First-principles data

rMS-RPBEl predicts that ordered BiSe0.75S1.25 (Cm) (remark: doubtful: it includes the strain energy of another functional's geometry) has a formation energy per atom of -0.14 eV per atom.
GAM predicts that Ag8Au (I4/mmm) (remark: doubtful: it includes the strain energy of another functional's geometry) has a formation energy per atom of 0.03 eV per atom.
PET-OMAD-S (machine-learned potential) gives W4Mo (I4/m) a formation energy per atom of 0.00 eV per atom.
r2SCAN+SOC predicts that In7Au2Ba3 (R-3m) (remark: doubtful: it includes the strain energy of another functional's geometry) has a formation energy per atom of -0.56 eV per atom.
DFT-PBEsol gives AuAgSrSiTe3Se (P1) a formation energy per atom of -0.50 eV per atom.
DFT-PBEsol predicts that Zr4SnSiGe2 (Cm) has a formation energy per atom of -0.82 eV per atom.
rVV10 predicts that ordered Al2Se1.5S1.5 (Cm) has a formation energy per atom of -1.00 eV per atom.
r2SCAN+SOC gives BaGe3 (I4/mmm) (remark: doubtful: it includes the strain energy of another functional's geometry) a formation energy per atom of -0.33 eV per atom.